Simulation summary

Crystal; Symmetry; Case; Theory; Remark; Result
monoclinic SiSnO4; P21/c; -; PET-OMAD-S (machine-learned potential); without LO-TO splitting; highest-frequency Γ mode without LO–TO splitting 818 1/cm
monoclinic CsRbGe2F6; Pm; -; HSE06; -; lowest zone-centre optic mode frequency (negative when imaginary) 36.71 1/cm
orthorhombic La4Se3O4; Amm2; -1.6% biaxial strain in the (010) plane; LDA; -; "E_strained − E_unstrained 5.432 meV per atom; average of the two in-plane principal stresses (tension taken as positive) -2.762 GPa"
MgAs4; P21/c; -; BEEF-vdW; -; "GH 26.27 GPa; Hill-averaged Young's modulus 65.56 GPa; frequency of the highest optical mode at Γ in the computed cell 269.7 1/cm; Poisson's ratio νH in the Hill approximation 0.248; vL (polycrystal) 4.215 km s⁻¹; speed of sound (shear waves, polycrystal) 2.441 km s⁻¹"
orthorhombic Nb6MoRh; Cmmm; -; PBEsol; -; mean atomic volume 16.6 Å3/atom
trigonal Cs2LiRhCl6; P-3m1; -; PBEsol; doubtful; electron effective mass m* 1.82 mₑ
tetragonal Ga2SbP; P-4m2; -; MS-PBEl; -; mixing enthalpy with respect to F-43m GaP and F-43m GaSb 76.63 meV per atom
ZrPt2Cu; I4/mmm; -; PET-OMAD-S (machine-learned potential); -; formation energy per atom -0.84 eV atom⁻¹